## orthorhombic Hg2NaRbCl6 in Pmn2_1
r2SCAN+rVV10 results
mass density: 4.71 g/cc
energy relative to the most stable decomposition products: 31 meV per atom
cohesive energy of the solid: 2.52 eV per atom

## MnFeCrS4 in Imma
r2SCAN results
theoretical E_gap: 0.15 eV

## rhombohedral ThHoAsSe in R3m
r2SCAN results
cell volume per atom: 25.3 Å^3/atom

## cubic VFeO4 in F-43m
PBE+U results
theoretical direct gap Eg^dir: 2.29 eV
expt.: VFeO4 (P-1): optical gap = 2.1 eV

## rhombohedral RbMgO6 in R-3
r2SCAN results
largest site-resolved magnetic moment: 0.32 μB
Js: 0.31 T
FM stabilisation energy against the most favourable competing order: 2 meV per magnetic atom

## tetragonal Au4Ti in I4/m
PBE results
net magnetization: 0.00 μB/atom

## orthorhombic OsNiTi2P2 in Pmc2_1
r2SCAN results
cell volume per atom: 13.1 Å^3/atom

## tetragonal Ni6Sc2B in P4/mmm
r2SCAN results
cell volume per atom: 11.8 Å^3/atom

## tetragonal MgCe2Ge2 in P4/mbm
r2SCAN results
remark: the magnetic order is undecided
largest site-resolved magnetic moment: 0.96 μB
Js: 0.20 T
modulus of the electron spin polarization P(EF): 39 %
FM stabilisation energy against the most favourable competing order: 2 meV per magnetic atom

## LiAlRe2O8 in Cmmm
r2SCAN results
ΔHf: -2.12 eV per atom

## orthorhombic PbIBr in Pnma
HSE06 results
theoretical E_gap: 3.26 eV

## β-ZrSi in Cmcm
PBE results
theoretical E_gap: 0.00 eV
expt.: ZrSi (phase not stated): band gap = 0 eV (metallic, no gap)